Calculated properties

intermetallic CoPd₂Ni₂ in No. 107, (110) face, 3.7 Å thick by EAM (force field) -> surface energy γ 1.8 J m⁻²